Calculated properties

compound	case	theory	density [g/cm³]	mean distance to the nearest neighbour [Å]	shortest distance from Cs to its first shell of neighbours [Å]	longest distance from Cs to its first shell of neighbours [Å]	strain normal to the (110) plane [%]
alpha-caesium tin bromide	ε_biax = +0.5% in the (110) plane	DFT (r2SCAN)	4.070	3.163	4.112	4.151	-0.448